Simulation summary

formula; space group; theory; remark; result
orthorhombic CaTi3O; Cmcm; DFT-r2SCAN; the magnetic order is undecided; net moment 0.04 μB per atom
Ruddlesden–Popper NaNdTiO4; P-421m; TASK; 4f levels left out; computed excess of the least direct gap over the band gap in TASK 0.06 eV